At the r2SCAN level, the Nb_Ru^{×} defect (8-fold site) in Nb2Ru3Al in P4/mmm (24-atom cell, chemical potentials of the pure elements) shows a formation energy E_f of -0.26 eV.

At the r²SCAN+rVV10 level, Fe2Al(110) surface in I4_1/amd (7.6 Å thick) (remark: doubtful: it includes the strain energy of another functional's geometry) shows an E_surf of 2.51 J m⁻².

At the HISS level, GaAl2As3(010) surface in Pmn2_1 (12.1 Å thick) shows a calculated smallest direct gap of 2.435 eV.

At the HSE06 level, HfCrP in Pnma shows a mean density of states in a window of roughly ±0.4 eV centred on EF of 0.317 states/eV per atom, a spin polarisation in the vicinity of the Fermi level of -35.90 % and a highest spin moment of any atom of 2.916 μB.

According to r2SCAN, TiMoSi(001) surface in Pnma (8.0 Å thick) has a mean density of states in a window of roughly ±0.2 eV centred on EF of 0.575 states/eV per atom.

At the HSE06 level, Sc substituting for Ca in Ca2Al2O5 in Ima2 (1 in 8) shows an a-axis lattice constant of 14.19 angstrom, a cell parameter along the b axis of 5.413 angstrom, a unit-cell edge length c of 5.253 angstrom, a ⟨dNN⟩ (dopant site, 7-fold coordination) of 2.369 angstrom and an atomic volume change ΔΩ/Ω0 of -0.681 %.

According to vdW-DF, V4Pd(010) surface in Fmmm (8.5 Å thick) (remark: doubtful: it includes the strain energy of another functional's geometry) has an E_surf of 2.11 J m⁻².

According to r²SCAN+SOC, Ta12SnAu3 in Fm-3 has a mean density of states in a window of roughly ±0.4 eV centred on EF of 0.823 states/eV per atom.

According to r2SCAN, CdHg2SeO6 in P-1 has a calculated smallest direct gap of 1.630 eV.

In experiments on undoped Cu2ZnSnSe4 (kesterite), the band gap is 1.0 eV (direct). At the r2SCAN level, the As_Sn defect in stannite Cu2ZnSnSe4 (substitution level 1/5) shows a calculated largest eigenvalue gap in the neighborhood of the Fermi level of 0.392 eV and a calculated ε(lowest unoccupied) − ε(highest occupied) of 0.000 eV.

At the LDA level, TiSi(010) surface in Cmmm (12.4 Å thick) shows a mean density of states in a window of roughly ±0.2 eV centred on EF of 0.716 states/eV per atom.

At the HSEsol level, the C_N defect in Ti4N in Cmmm (substitution level 1/6) shows a mean density of states in a window of roughly ±0.4 eV centred on EF of 0.431 states/eV per atom.

At the r2SCAN level, ZrWSi in Fmmm shows a mean density of states in a window of roughly ±0.4 eV centred on EF of 0.418 states/eV per atom.

According to LDA, the Si_In defect (site 3 of 3) in ordered In0.5Ga0.375Al0.125N in Cmm2 (substitution level 1/8) (remark: doubtful: it includes the strain energy of another functional's geometry) has an energy of substitution of -1.75 eV.

At the rev-vdW-DF2 level, GeSb2S4 in R3m shows an a-axis lattice constant of 3.864 angstrom and a unit-cell edge length c of 37.73 angstrom.

At the HSE12s level, TaMo(100) surface in P4/nmm (6.4 Å thick) (remark: doubtful: it includes the strain energy of another functional's geometry) shows an E_surf of 3.62 J m⁻².

According to HSE06, SrAgZnSi2(100) surface in I-4m2 (6.4 Å thick) has a vacuum work function of 3.78 eV.

According to HSE06, Pb6S5Te in C2/m has a formation enthalpy of -0.53 eV atom⁻¹.

According to PBEsol, FePt3Ga(001) surface in C2/c (8.7 Å thick) has an E_surf of 1.70 J m⁻².

According to BEEF-vdW, an isolated sheet of LaBr2 in R3m (1 layer thick) has a vacuum work function of 4.30 eV.

At the PET-OMat-S (machine-learned potential) level, InGa6PN3Sb3 in Cm shows a formation enthalpy of 0.00 eV atom⁻¹.

As measured, bulk OsP4 (h, triclinic, P-1) has a band gap of 0.6 eV (powder, 450 to 500 K, thermal gap, twice the resistivity activation energy, resistivity vs temperature). According to HSE06, β-OsP4(001) surface (18.7 Å thick) has a calculated bandgap of 1.18 eV.

At the r²SCAN+rVV10 level, SnW3Se8 in P-3m1 (remark: doubtful: the cell and its end members may not have kept one structure) shows a SnSe2–WSe2 mixing energy (P-3m1 endmembers as reference) of 123.1 meV/atom.

According to r²SCAN+rVV10, wurtsalt ZnZrN2(11-20) surface (4.9 Å thick) has an E_vac − E_VBM of 4.32 eV.